Computed values

| Formula | Symmetry | System | Theory | Remark | Mean transverse strain [%] |
|---|---|---|---|---|---|
| AuCuSnBi | P2/m | -1.6% uniaxial strain along [010] | DFT (PBE) | doubtful | 0.659 |